Calculated properties

Compound & System & Functional & Remark & Result \\
\hline
near-interface O vacancy with 2 N substituted for 2 O beside it, for amorphous HfO$_{2}$ on amorphous InGaZn$_{4}$O$_{7}$ & at a depth of 0.6 Å in amorphous InGaZn$_{4}$O$_{7}$ from interface 1 & HSE06 & one site in one model; the defect moves or rebonds away from this site & net spin moment of the cell at charge +6 0.00 μB \\
SiO$_{2}$ on Si$_{0.75}$Ge$_{0.25}$(110) pseudomorphic to Si & Si dangling bond (backed by three Si, a centre of the Pb family) with added O near the interface, in the Si$_{0.75}$Ge$_{0.25}$, 0.8 Å away from interface 2 & HSE06 & one site in one model; the passivant also bonds to other atoms & net spin moment of the cell at charge -1 0.00 μB; nearest-neighbor distance of the O atom, to Si, charge state -1 1.607 Å; q$_{IAO}$(O), charge state -1 -0.91 e \\
near-interface Ga dangling bond (three N neighbours) with an extra S, Si$_{3}$N$_{4}$ on polar-face GaN & 0.6 Å from the Si$_{3}$N$_{4}$/Ga-face GaN(0001) interface (interface 1), on the GaN side & HSE06 & one site in one model; the passivant also bonds to other atoms; its rebonding leaves an atom further out short of a bond & net spin moment of the cell at charge +1 0.00 μB; nearest-neighbor distance of the S atom, to N, charge state +1 1.710 Å; q$_{IAO}$(S), charge state +1 0.21 e \\
H interstitial near the amorphous Al$_{2}$O$_{3}$/amorphous Si$_{3}$N$_{4}$ interface & 2.4 Å inside a-Si$_{3}$N$_{4}$ from interface 2, coordinated by 1 N (q = +1) or 1 Si (q = -1) & HSE06 & one site in one model; its depth differs with its charge & net spin moment of the cell at charge +1 0.00 μB; nearest-neighbor distance of the H atom, to N, charge state +1 1.012 Å; q$_{IAO}$(H), charge state +1 0.34 e \\